Cl-adsorbed InP(110) (θ = 2.7 Cl/nm², initially adsorbate-free surface), lateral cell area of 1.47 nm² | r²SCAN+rVV10 (remark: a rebuilt layer, which a real surface needn't reach; from a provisional projection) | ⟨ICOHP⟩ of Cl–In bonds, added Cl bound to 1 In -5.42 eV | average Cl–In ICOBI of added Cl atoms coordinated to 1 In 0.81
hydroxylated bixbyite In2O3(111), with 3.4 bridging OH per nm², after replacing 0.6 OH per nm² by Cl, 1.78 nm² cell | r²SCAN+rVV10 (remark: from a provisional projection) | ⟨ICOHP⟩ of Cl–In bonds, added Cl bound to 2 In -2.74 eV | average Cl–In ICOBI of added Cl atoms coordinated to 2 In 0.38
initially bare amorphous InGaZnO4, after adsorbing 12.0 HCl per nm², 1.16 nm² cell | r²SCAN+rVV10 (remark: a rebuilt layer, which a real surface needn't reach; from a provisional projection; one patch of a glass that a learned potential made) | ⟨ICOHP⟩ of Cl–In bonds, added Cl bound to 1 In -5.43 eV | average Cl–In ICOBI of added Cl atoms coordinated to 1 In 0.78